Computed values

Compound & Symmetry & Case & measured & Functional & Remark & Energy of formation [eV per atom] \\
\hline
RbLiAu2 & P4/mmm & - & - & BLYP & - & -0.5 \\
Co₆Fe₂NiSi₃ & No. 139 & - & - & DFT-PBEsol & - & -0.4 \\
GeO₄Si & No. 4 & - & - & r2SCAN+D3(BJ) & doubtful: it includes the strain energy of another functional's geometry & -2.4 \\
CNNbTa & No. 166 & R-3m order with 12% unlike pairs & - & DFT (LDA) & doubtful: it includes the strain energy of another functional's geometry & -1.2 \\
AlAs₂Sc & No. 123 & - & - & PET-OMat-S (machine-learned potential) & - & -0.7 \\
HfS₄W & No. 187 & - & - & SCAN & doubtful: it includes the strain energy of another functional's geometry & -1.1 \\
NiAs-type AsTi & No. 194 & started as NiAs type & - & DFT (LDA) & doubtful: it includes the strain energy of another functional's geometry & -1.0 \\
CuMg₄O₅ & No. 139 & - & - & DFT-PBEsol & - & -2.4 \\
NiSnSb2 & R3m & - & - & DFT (LDA) & - & 0.1 \\
As₂Ga₂InP & No. 44 & - & - & WC & doubtful: it includes the strain energy of another functional's geometry & -0.3 \\
Al₄Cu₃Ni₅ & No. 156 & - & - & DFT-PBEsol & - & -0.4 \\
Sc2AlSb3 & P-6m2 & - & - & PBE+rVV10L & doubtful: it includes the strain energy of another functional's geometry & -0.5 \\
AlB5P6 & P-6m2 & - & - & PBE+D3(BJ) & - & 0.4 \\
C₇Si₆Sn & No. 160 & - & - & MS2 & doubtful: it includes the strain energy of another functional's geometry & 0.0 \\
WMoS6 & P4/mmm & - & - & DFT (LDA) & - & -0.2 \\
FeNbO₆Sr₂ & No. 123 & - & - & DFT-PBEsol & - & -2.6 \\
Ga₂In₂SeTe₃ & No. 42 & - & - & DFT-PBEsol & - & -0.3 \\
BaHf₂O₆Sr & No. 123 & - & - & DFT-PBE & doubtful: it includes the strain energy of another functional's geometry & -3.4 \\
AsIn₃PSb & No. 156 & - & - & DFT (LDA) & - & -0.1 \\
TlIn & R-3m & - & - & PET-OMAD-S (machine-learned potential) & - & 0.0 \\
C₂NbSi & No. 186 & - & - & DFT-r2SCAN & - & 0.0 \\
Ti2PdSi3 & C222 & - & - & PET-OMat-S (machine-learned potential) & - & -0.5 \\
WMo3Se3Te5 & P3m1 & - & - & r2SCAN+rVV10 & doubtful: it includes the strain energy of another functional's geometry & -0.4 \\
OZn & No. 136 & - & OZn (hexagonal, P63mc): formation enthalpy = -348 kJ/mol (293 K) & r2SCAN+rVV10 & doubtful: it includes the strain energy of another functional's geometry & -1.7 \\
Mo₃NbTe₈ & No. 187 & - & - & DFT (LDA) & - & -0.3 \\
PtSSe₃Zr & No. 6 & - & - & rev-vdW-DF2 & - & -0.9 \\
N₂OTi₂ & No. 36 & - & - & RPBE & doubtful: it includes the strain energy of another functional's geometry & -1.8 \\
Mn5CuSb2 & I4/mcm & - & - & DFT-PBE & - & 0.2 \\
S₂Se₆VZr₃ & No. 6 & - & - & DFT-PBE & doubtful: it includes the strain energy of another functional's geometry & -1.2 \\
Ge₃O₈Pb₃Zn₂ & No. 99 & - & - & rev-vdW-DF2 & - & -1.2 \\
WMn & Cmmm & - & - & DFT-PBEsol & - & 0.1 \\
Li₂NbO₆Ta & No. 15 & - & - & DFT-PBE & - & -2.6 \\